Computed values

bismuth zinc oxyborate [Pba2, #32] | DFT-r2SCAN | frequency of the strongest Raman-active phonon 77 cm⁻¹ | area percentage of the strongest Raman peak 14 | scattering efficiency of the strongest Raman line 120 ×10⁻⁹ per cm per sr | summed Raman efficiency ΣS_i (all peaks) 880 ×10⁻⁹ per cm per sr | orientationally averaged clamped-ion permittivity 4.27
magnesium hydrogen selenite [P21/c, #14] | DFT-r2SCAN | frequency of the strongest Raman-active phonon 871 cm⁻¹ | area percentage of the strongest Raman peak 20 | scattering efficiency of the strongest Raman line 190 ×10⁻⁹ per cm per sr | summed Raman efficiency ΣS_i (all peaks) 970 ×10⁻⁹ per cm per sr | orientationally averaged clamped-ion permittivity 2.92
Ti3O3N2 [Cmcm] | DFT-r2SCAN | frequency of the strongest Raman-active phonon 496 cm⁻¹ | area percentage of the strongest Raman peak 21 | scattering efficiency of the strongest Raman line 2800 ×10⁻⁹ per cm per sr | summed Raman efficiency ΣS_i (all peaks) 13000 ×10⁻⁹ per cm per sr | orientationally averaged clamped-ion permittivity 7.72
Cd3Zn2TeSe4 [Imm2, #44] | r2SCAN+rVV10 and r2SCAN | frequency of the strongest Raman-active phonon 106 cm⁻¹ | area percentage of the strongest Raman peak 45 | scattering efficiency of the strongest Raman line 410 ×10⁻⁹ per cm per sr | summed Raman efficiency ΣS_i (all peaks) 910 ×10⁻⁹ per cm per sr | orientationally averaged clamped-ion permittivity 6.86
BaPr2ZnS5 [I4/mcm, #140] | DFT-r2SCAN | frequency of the strongest Raman-active phonon 117 cm⁻¹ | area percentage of the strongest Raman peak 24 | scattering efficiency of the strongest Raman line 160 ×10⁻⁹ per cm per sr | summed Raman efficiency ΣS_i (all peaks) 650 ×10⁻⁹ per cm per sr | orientationally averaged clamped-ion permittivity 6.40
K2NdP5O15 [Cc, #9] | DFT-r2SCAN | frequency of the strongest Raman-active phonon 1180 cm⁻¹ | area percentage of the strongest Raman peak 20 | scattering efficiency of the strongest Raman line 37 ×10⁻⁹ per cm per sr | summed Raman efficiency ΣS_i (all peaks) 180 ×10⁻⁹ per cm per sr | orientationally averaged clamped-ion permittivity 2.50
β2-Na2ThF6 | DFT-r2SCAN | frequency of the strongest Raman-active phonon 459 cm⁻¹ | area percentage of the strongest Raman peak 46 | scattering efficiency of the strongest Raman line 21 ×10⁻⁹ per cm per sr | summed Raman efficiency ΣS_i (all peaks) 46 ×10⁻⁹ per cm per sr | orientationally averaged clamped-ion permittivity 2.29
hexagonal barium bromide [P-62m, #189] | r2SCAN+rVV10 and r2SCAN | frequency of the strongest Raman-active phonon 126 cm⁻¹ | area percentage of the strongest Raman peak 24 | scattering efficiency of the strongest Raman line 24 ×10⁻⁹ per cm per sr | summed Raman efficiency ΣS_i (all peaks) 100 ×10⁻⁹ per cm per sr | orientationally averaged clamped-ion permittivity 3.51
KNO2 [Cm] | DFT-r2SCAN | frequency of the strongest Raman-active phonon 135 cm⁻¹ | area percentage of the strongest Raman peak 41 | scattering efficiency of the strongest Raman line 120 ×10⁻⁹ per cm per sr | summed Raman efficiency ΣS_i (all peaks) 300 ×10⁻⁹ per cm per sr | orientationally averaged clamped-ion permittivity 2.05
YScSi2O7 [C2, #5] | DFT-r2SCAN | frequency of the strongest Raman-active phonon 429 cm⁻¹ | area percentage of the strongest Raman peak 12 | scattering efficiency of the strongest Raman line 15 ×10⁻⁹ per cm per sr | summed Raman efficiency ΣS_i (all peaks) 120 ×10⁻⁹ per cm per sr | orientationally averaged clamped-ion permittivity 3.22
MgCd3Se4 [P-43m, #215] | r2SCAN+rVV10 and r2SCAN | frequency of the strongest Raman-active phonon 55 cm⁻¹ | area percentage of the strongest Raman peak 87 | scattering efficiency of the strongest Raman line 510 ×10⁻⁹ per cm per sr | summed Raman efficiency ΣS_i (all peaks) 580 ×10⁻⁹ per cm per sr | orientationally averaged clamped-ion permittivity 5.74
ZrCuSiAs-type LaZnAsO | DFT-r2SCAN | frequency of the strongest Raman-active phonon 88 cm⁻¹ | area percentage of the strongest Raman peak 41 | scattering efficiency of the strongest Raman line 1300 ×10⁻⁹ per cm per sr | summed Raman efficiency ΣS_i (all peaks) 3100 ×10⁻⁹ per cm per sr | orientationally averaged clamped-ion permittivity 8.84
MgZn7Se8 [F-43m, #216] | DFT-r2SCAN | frequency of the strongest Raman-active phonon 58 cm⁻¹ | area percentage of the strongest Raman peak 27 | scattering efficiency of the strongest Raman line 16 ×10⁻⁹ per cm per sr | summed Raman efficiency ΣS_i (all peaks) 58 ×10⁻⁹ per cm per sr | orientationally averaged clamped-ion permittivity 6.11
K2TiSi3O9 [R3, #146] | DFT-r2SCAN | frequency of the strongest Raman-active phonon 909 cm⁻¹ | area percentage of the strongest Raman peak 11 | scattering efficiency of the strongest Raman line 24 ×10⁻⁹ per cm per sr | summed Raman efficiency ΣS_i (all peaks) 220 ×10⁻⁹ per cm per sr | orientationally averaged clamped-ion permittivity 2.81
CaAl2SiO6 [Cc] | DFT-r2SCAN | frequency of the strongest Raman-active phonon 666 cm⁻¹ | area percentage of the strongest Raman peak 24 | scattering efficiency of the strongest Raman line 15 ×10⁻⁹ per cm per sr | summed Raman efficiency ΣS_i (all peaks) 63 ×10⁻⁹ per cm per sr | orientationally averaged clamped-ion permittivity 3.00
HgZn3Se4 [Pmn21, #31] | r2SCAN+rVV10 and r2SCAN | frequency of the strongest Raman-active phonon 170 cm⁻¹ | area percentage of the strongest Raman peak 36 | scattering efficiency of the strongest Raman line 610 ×10⁻⁹ per cm per sr | summed Raman efficiency ΣS_i (all peaks) 1700 ×10⁻⁹ per cm per sr | orientationally averaged clamped-ion permittivity 7.17